Task: estimate the r2SCAN meta-GGA result for thorite (ThSiO$_4$).
Answer: calculated density 6.65 g cm⁻³, energy relative to competing phases -19 meV per atom and atomization energy per atom 7.29 eV per atom
Measurements on it find a density of 6.7 g/cm³ (tetragonal, 298 K).

Q: What does r2SCAN meta-GGA give for NaBeAsO4 [Pc]?
A: The calculated density is 3.35 g cm⁻³, the energy relative to competing phases is 8 meV per atom and the atomization energy per atom is 4.81 eV per atom.

Q: What does r2SCAN+D4 give for P$_2$S$_8$ [Cc, monoclinic]?
A: The calculated density is 2.17 g cm⁻³ and the energy relative to competing phases is 90 meV per atom.

Task: estimate the r2SCAN meta-GGA result for CeMgF$_6$ [Fm$\bar{3}$m, cubic].
Answer: calculated density 3.24 g cm⁻³, energy relative to competing phases 40 meV per atom and atomization energy per atom 5.26 eV per atom

Q: What does DFT (PBE) give for LiSiBO$_4$ [I$\bar{4}$, tetragonal]?
A: The calculated density is 2.69 g cm⁻³ and the atomization energy per atom is 6.06 eV per atom.

Q: What does r2SCAN meta-GGA give for Dion–Jacobson CsBa$_2$Ta$_3$O$_{10}$?
A: The calculated density is 7.38 g cm⁻³, the energy relative to competing phases is -7 meV per atom and the atomization energy per atom is 6.74 eV per atom.

Task: estimate the r2SCAN meta-GGA result for Li$_2$La$_2$Sb$_3$As [P4mm, tetragonal].
Answer: calculated density 5.96 g cm⁻³, energy relative to competing phases 12 meV per atom, atomization energy per atom 3.79 eV per atom and density of states at the Fermi energy 0.15 per eV per atom

Q: What does r2SCAN+U give for VO$_2$ [P6$_1$22, hexagonal]?
A: The calculated density is 1.89 g cm⁻³, the energy relative to competing phases is 123 meV per atom and the density of states at the Fermi energy is 0.14 per eV per atom.
In experiments on VO2 (P21/c), the density is 4.65 g/cm³.

Q: What does r2SCAN meta-GGA give for SrNi$_4$PtSi$_3$ [Cmcm, orthorhombic]?
A: The calculated density is 7.49 g cm⁻³, the energy relative to competing phases is 68 meV per atom, the atomization energy per atom is 5.10 eV per atom and the density of states at the Fermi energy is 0.41 per eV per atom.

Q: What does r2SCAN meta-GGA give for Sr$_5$CaAl$_2$O$_8$F$_2$ [Fmm2, orthorhombic]?
A: The calculated density is 4.68 g cm⁻³, the energy relative to competing phases is 9 meV per atom and the atomization energy per atom is 5.74 eV per atom.

Task: estimate the r2SCAN meta-GGA result for Sr$_2$Ca$_3$Mn$_3$O$_{12}$ [I4mm, tetragonal].
Answer: calculated density 4.37 g cm⁻³, energy relative to competing phases 144 meV per atom and atomization energy per atom 5.17 eV per atom

Q: What does r2SCAN meta-GGA give for GdYIr$_3$Ga [R3m, rhombohedral]?
A: The calculated density is 13.77 g cm⁻³, the energy relative to competing phases is 12 meV per atom, the atomization energy per atom is 6.27 eV per atom and the density of states at the Fermi energy is 0.49 per eV per atom.

Task: estimate the DFT (PBE) result for LiGaO$_2$ [Pna2$_1$, orthorhombic].
Answer: calculated density 4.04 g cm⁻³, energy relative to competing phases -106 meV per atom and atomization energy per atom 4.64 eV per atom
Experimentally, it has a density of 4.175 g/cm³ (orthorhombic).

Q: What does r2SCAN meta-GGA give for GeReO4 [P2/c]?
A: The calculated density is 9.04 g cm⁻³, the energy relative to competing phases is 87 meV per atom and the atomization energy per atom is 5.44 eV per atom.

Task: estimate the r2SCAN+U result for rutile FeF$_2$ [P4$_2$/mnm, tetragonal].
Answer: calculated density 4.24 g cm⁻³ and energy relative to competing phases -193 meV per atom
When it is measured, the density is 4.28 g/cm³ (rutile).

Q: What does r2SCAN+D4 give for OH$_2$I$_2$Cl [C2/m, monoclinic] (spin-paired calculation)?
A: The calculated density is 3.30 g cm⁻³.

Task: estimate the r2SCAN+U result for CoGeO$_3$ [Fdd2, orthorhombic].
Answer: calculated density 5.67 g cm⁻³

Q: What does r2SCAN meta-GGA give for Co$_3$Rh$_4$In [Im$\bar{3}$m, cubic]?
A: The calculated density is 10.45 g cm⁻³, the atomization energy per atom is 4.85 eV per atom and the density of states at the Fermi energy is 0.57 per eV per atom.

Task: estimate the r2SCAN+rVV10 result for SrI$_2$ [Pnma, orthorhombic].
Answer: calculated density 4.47 g cm⁻³, energy relative to competing phases -695 meV per atom and atomization energy per atom 3.56 eV per atom
Experimentally, SrI2 (Pbca) has a density of 4.55 g/cm³ and a cohesive energy of 3.23 eV per atom (heats of formation).

Task: estimate the r2SCAN meta-GGA result for CuAl$_2$AsSe$_2$ [I$\bar{4}$m2, tetragonal].
Answer: calculated density 4.40 g cm⁻³, energy relative to competing phases 13 meV per atom and atomization energy per atom 3.87 eV per atom

Q: What does r2SCAN+rVV10 give for NaSiO$_2$(OH) [P2$_1$, monoclinic]?
A: The calculated density is 2.43 g cm⁻³, the energy relative to competing phases is 15 meV per atom and the atomization energy per atom is 5.13 eV per atom.

Task: estimate the DFT (PBE) result for LiCoMnO$_4$ [Imma, orthorhombic].
Answer: calculated density 4.62 g cm⁻³, energy relative to competing phases -33 meV per atom and atomization energy per atom 4.93 eV per atom

Q: What does r2SCAN meta-GGA give for HfCoP [F-43m]?
A: The calculated density is 9.95 g cm⁻³, the energy relative to competing phases is 163 meV per atom and the atomization energy per atom is 5.76 eV per atom.

Q: What does r2SCAN+rVV10 give for NiIBr [P63mc]?
A: The calculated density is 5.60 g cm⁻³, the energy relative to competing phases is 25 meV per atom and the atomization energy per atom is 3.11 eV per atom.